Simulation summary

Within PBEsol, Cd-site Hg in NaTl-type LiCd (12.5% Hg substitution) is found to have a density of states within about 0.4 eV of the Fermi level of 0.296 states/eV per atom. N-site C in WC-type vanadium nitride (5.56% C substitution) was studied in PBEsol (remark: doubtful), where its density of states within about 0.4 eV of the Fermi level equals 0.278 states/eV per atom. Fe-site Ga in L21 Co2FeAl (1 out of 8) was studied in PBE, where its density of states within about 0.4 eV of the Fermi level equals 0.424 states/eV per atom, its net spin moment of the cell equals 35 μB and its largest spin moment on one atom equals 2.744 μB. A neutral Ru vacancy defect in Heusler NbRu2Al (calculated in a cell of 32 atoms) was studied in PBE, where its density of states within about 0.4 eV of the Fermi level equals 0.281 states/eV per atom.